We ran r2SCAN+rVV10 on the band of the rock of CH3 bonded to three Rh (2 modes per cell) at the reacting site after the step InMe3 → InMe2* + Me* on bare Rh(111) (1.0 nm² cell) (remark: such values missed their lab check in r2SCAN+rVV10; the product may have lower forms) and found that its intensity-weighted mean harmonic frequency is 462 1/cm and its harmonic wavenumber with deuterium substituted for hydrogen is 344 1/cm.

When C on O's site next to interstitial H in β-Ga2O3 (space group C2/m) (on the O site with 3 Ga neighbours at a mean 1.91 Å, net spin 0 μB at charge +3 and 1 μB at charge +2, in a metastable form at charge +3) is calculated with hybrid DFT (HSE06) (remark: it has rearranged away from the named sites; one charge is never the lowest (negative U)), the configuration coordinate displacement ΔQ for the +3/+2 transition is 3.53 amu^½ Å and the maximum ionic displacement between the +3 and +2 charge states is 0.25 Å.

When the gas-phase silylation InF3 + SiHCl3 → In(SiCl3)F2 + HF is calculated with ωB97M-V//ωB97X-D3(BJ) (remark: not checked against measurements), the enthalpy of reaction at 298 K is 0.1 kJ mol⁻¹, the ΔG_rxn (100 °C, 1 bar) is 4.8 kJ mol⁻¹, the ΔG_rxn (200 °C, 1 bar) is 7.0 kJ mol⁻¹, the ΔG_rxn (300 °C, 1 bar) is 9.2 kJ mol⁻¹ and the ΔG_rxn (400 °C, 1 bar) is 11.4 kJ mol⁻¹.

We ran harmonic transition-state theory on r2SCAN+rVV10//rev-vdW-DF2 on the reaction Ti(N(CH3)2)4* → Ti(CH3NCH2)(N(CH3)2)3* + H* on Si-terminated C54-TiSi2(111) precovered with 7.7 CH3 per nm² (periodic surface cell of 1.82 square nanometres) (remark: the same calculation in rev-vdW-DF2 missed its lab check on clean surfaces' barriers; the surface itself rearranges; may be too fast, as any rise to the separated fragments isn't counted) and found that its log10 of the rate constant of the forward reaction in s⁻¹ at 200 °C is -7.0, its log10 of the rate constant of the forward reaction in s⁻¹ at 300 °C is -3.7, its log10 of the rate constant of the forward reaction in s⁻¹ at 400 °C is -1.4 and its common logarithm of the reaction probability per surface collision from the gas phase at 300 °C, layer blocking not included is -17.3.